Computed values

wurtzite GaN alloyed with B at 16.7% of the cation sites, (0001) thin film, +1% epitaxial strain, one Ga40B8N48 SQS supercell, lowest unconstrained path found for ferroelectric switching of 48 f.u. by HSE06 on r2SCAN+rVV10 geometries (remark: not checked against measurements) → ΔE_sw (switching barrier) 94.3 meV per formula unit
silicon carbide (No. 186), substitutional Tl on the Si site at the (4,1) stacking fault on the (0001) plane, 4H polytype, Zhdanov notation read toward the Si face, charge state -1, relative to its bulk h site on the lower-energy side of the polar fault by r2SCAN (VASP) (remark: not checked against measurements; uncertain by about 0.005 eV from the potential step across the fault) → site energy at 0.3 Å from the fault center toward the cation face (cubic stacking) 0.019 eV, E_site (cubic stacking, 2.2 Å from the fault midplane toward the anion face) 0.089 eV, site energy at 2.8 Å from the fault center toward the cation face (hexagonal stacking) -0.071 eV, E_site (cubic stacking, 4.7 Å from the fault midplane toward the anion face) 0.162 eV, E_site (cubic stacking, 9.8 Å from the fault midplane toward the anion face) 0.160 eV
amorphous In-Ga-Zn oxide (In:Ga:Zn = 1:1:4), O atom (bonded to 2 In and 2 Zn; 3.24 Å from the defect) at interstitial H (charge +1; as a hydroxyl; nearest metals Zn at 2.4 Å, Ga at 2.5 Å, Zn at 2.7 Å, Zn at 2.7 Å and Zn at 2.7 Å) by LAK on r2SCAN geometries (remark: such values missed their lab check; a learned potential made the glass; includes a lasting rearrangement of the glass) → NQCC C_Q for ¹⁷O -2.13 MHz
amorphous HfO2 with 6.7 OH per nm², reaction HfCp(OMe)3 → Hf(C5H5)(OMe)2* + OMe* (HfCp(OMe)3 = (cyclopentadienyl)trimethoxohafnium), 1.19 nm² cell, gas at 10 Pa by transition-state theory on optB88-vdW//r2SCAN+rVV10 (remark: r2SCAN+rVV10 missed its lab check on sticking probabilities; a lower path may exist; one patch of a glass that a learned potential made; the product can fall back, so it assumes a further step that takes 1 s; with estimated vibrations) → log₁₀ of the net reaction rate per surface site (s⁻¹) at 150 °C, side reactions ignored -3.4, log₁₀ of the net reaction rate per surface site (s⁻¹) at 250 °C, side reactions ignored -2.7, log₁₀ of the net reaction rate per surface site (s⁻¹) at 350 °C, side reactions ignored -2.5, log₁₀ of the net reaction rate per surface site (s⁻¹) at 450 °C, side reactions ignored -4.8